VS2, sheet, +1.2% biaxial strain in its plane
functional: PW91
remark: doubtful
density of electronic states g(E) within roughly 0.2 eV on either side of the Fermi level: 0.728 states/eV per atom
highest spin magnetic moment among all atomic sites: 0.280 μ_B